Q: What does LDA give for HfZrTaNb2N5 (Imm2, No. 44) (remark: doubtful: it includes the strain energy of another functional's geometry)?
A: The E_mix (ref. Zr2TaNb2N5 and Hf2TaNb2N5, both Imm2) is 0.227 meV per atom.